Simulation summary

formula, space group, functional, result
V2Ni8Ge, C2/m, r²SCAN, minimum vanadium–nickel bond distance d_min 2.40 Å; shortest Ni–Ni distance 2.45 Å; minimum nickel–germanium bond distance d_min 2.48 Å
CaAg2Al, R-3m, r²SCAN, minimum silver–aluminum bond distance d_min 2.69 Å; minimum calcium–silver bond distance d_min 3.03 Å
ordered W0.5Mo0.5Cr7, P4/mmm, r²SCAN, shortest Cr–Cr distance 2.58 Å; minimum molybdenum–chromium bond distance d_min 2.58 Å; minimum tungsten–chromium bond distance d_min 2.59 Å
Ba3Pd7B2, R-3m, r²SCAN, minimum palladium–boron bond distance d_min 2.18 Å; shortest Pd–Pd distance 2.83 Å; minimum barium–palladium bond distance d_min 3.21 Å